{"formula": "R8 Ge(10-10) surface", "case": "6.4 Å film with H-terminated surfaces", "xc": "RPBE", "ionization energy [eV]": 4.69}
{"formula": "zinc blende GaSb(110) surface", "sg": "F-43m, cubic", "case": "d_slab = 6.6 Å", "expt.": "ionisation energy 4.79 eV (single crystal, (110) face, 1x1 surface)", "xc": "PBEsol", "ionization energy [eV]": 4.55}
{"formula": "Al2O3", "sg": "R3m", "case": "(11-20) surface, 9.1 Å film", "xc": "rVV10", "ionization energy [eV]": 6.85}
{"formula": "ordered In0.25Al0.5Ga0.25As0.75Sb0.25(010) surface", "sg": "Cm, monoclinic", "case": "d_slab = 8.3 Å", "xc": "r2SCAN", "ionization energy [eV]": 5.29}
{"formula": "2H-AlN(10-10) surface", "case": "d_slab = 8.1 Å", "expt.": "AlN (P63mc): ionisation energy 9.5 eV (air-exposed epitaxial film, unchanged after sputter and anneal, synchrotron ARUPS)", "xc": "PBE", "ionization energy [eV]": 5.61}
{"formula": "ordered Sn0.5Ge0.5Te(010) surface", "sg": "Cm, monoclinic", "case": "d_slab = 8.6 Å", "xc": "LAK", "ionization energy [eV]": 4.43}
{"formula": "3C-SiC(110) surface", "sg": "F-43m, cubic", "case": "4.6 Å film with H-terminated surfaces", "xc": "r2SCAN", "ionization energy [eV]": 5.43}
{"formula": "InGaN2", "sg": "Pmc21", "case": "(010) surface, 5.9 Å film", "xc": "PBE", "ionization energy [eV]": 5.15}
{"formula": "ilmenite-type SnMgO3(11-20) surface", "sg": "R-3, rhombohedral", "case": "d_slab = 10.7 Å", "xc": "PBE", "ionization energy [eV]": 6.74}
{"formula": "KYS2", "sg": "R-3m", "case": "(11-20) surface, 10.1 Å film", "xc": "PBEsol", "ionization energy [eV]": 4.48}
{"formula": "zinc blende BeTe(110) surface", "case": "d_slab = 6.0 Å", "xc": "PBEsol", "ionization energy [eV]": 5.43}
{"formula": "wurtzite CdS(11-20) surface", "sg": "P63mc, hexagonal", "case": "d_slab = 6.2 Å", "expt.": "CdS (P63mc): ionisation energy 7.21 eV", "xc": "PBEsol", "ionization energy [eV]": 6.09}
{"formula": "MoAsF", "sg": "R3m", "case": "sheet, 2 layers", "xc": "PBE+D3(BJ)", "remark": "doubtful", "ionization energy [eV]": 5.74}
{"formula": "Ga3P2Sb(11-20) surface", "sg": "P3m1, trigonal", "case": "d_slab = 7.9 Å", "xc": "rSCAN", "ionization energy [eV]": 5.22}
{"formula": "Ge3H", "case": "2D slab", "xc": "PBE+D2", "ionization energy [eV]": 4.48}
{"formula": "tin oxide (SnO2)", "case": "oxygen-site phosphorus (P_O) in a sheet, P doping level: 7.14%", "xc": "HSE06@PBE", "remark": "doubtful", "ionization energy [eV]": 7.69}
{"formula": "alpha-Ga2O3", "sg": "R-3c", "case": "(0001) surface, 9.1 Å film", "xc": "PBE", "ionization energy [eV]": 6.83}
{"formula": "BiSbSeTe2", "sg": "P21/m", "case": "sheet, 2 layers", "xc": "r2SCAN+D3(BJ)", "ionization energy [eV]": 5.13}
{"formula": "ordered Sc0.25Ga0.25Al0.5N(110) surface", "sg": "P4mm, tetragonal", "case": "d_slab = 8.6 Å", "xc": "PBE", "ionization energy [eV]": 4.10}
{"formula": "SnSi5", "sg": "P3m1", "case": "(11-20) surface, 7.9 Å film, hydrogen-capped", "xc": "HSE06", "ionization energy [eV]": 5.10}
{"formula": "TlErSeTe(11-20) surface", "sg": "R3m, rhombohedral", "case": "d_slab = 4.3 Å", "xc": "PBE", "ionization energy [eV]": 5.31}
{"formula": "monoclinic ZrO2(001) surface", "sg": "P21/c, monoclinic", "case": "d_slab = 5.3 Å", "xc": "HSE06@PBE", "ionization energy [eV]": 8.28}
{"formula": "LaCuOS", "sg": "P-6m2", "case": "(11-20) surface, 8.0 Å film", "xc": "SCAN", "ionization energy [eV]": 3.44}
{"formula": "gamma-CuCl(110) surface", "case": "d_slab = 11.5 Å", "xc": "PBE", "remark": "doubtful: the cells may differ in a second way, such as a distortion that only some of them made, so their differences needn't come from the stated change", "ionization energy [eV]": 5.35}